First-principles data

| Formula | Symmetry | Method | Magnetic moment [Bohr magnetons per atom] |
|---|---|---|---|
| Mn1 Sb1 Te3 | C2/m, no. 12 | GGA-PBE | 0.0 |